Ti2Ni3P3 in Pnma, (103) surface, no spin | r2SCAN | work function: 4.25 eV
rhombohedral ScCuO2 | Boltzmann equation in r²SCAN | share of the lattice thermal conductivity that is tunnelling between modes at 300 K by the Boltzmann equation in r2SCAN: 0.66 % | lattice thermal conductivity in its worst direction at 300 K by the Boltzmann equation in r2SCAN: 19.47 W/(m K) | mean width of the phonons, as a share of their frequency, at 300 K by the Boltzmann equation in r2SCAN: 1.56 % | mean lattice thermal conductivity in r2SCAN at 300 K: 22.9 W/(m K)
In2Sr2S5 in P-3m1 | r²SCAN+rVV10 | bulk modulus: 43 GPa
HfAsTe in Immm | r2SCAN | free path beyond which half of the heat is carried at 300 K by the Boltzmann equation in r2SCAN: 37.2 nm | share of the heat-carrying phonons' scattering that is by four-phonon collisions at 300 K by the Boltzmann equation in r2SCAN: 7.0 %
HfAsH in P-6m2, (11-22) face | r²SCAN+rVV10 | surface energy: 1.91 J/m²
α-PbO2-type GeO2 | r²SCANh | calculated band gap: 3.94 eV [experiment: GeO2 (rutile, P42/mnm): band gap = 4.68 eV]
PbBe2GeAs4 in I-4 | r2SCAN | density: 5.76 g/cm³ | energy above competing phases: 55 meV/atom | cohesive energy: 3.38 eV/atom
Cr3Si-type PtTi3, (111) face | r2SCAN | work function: 3.59 eV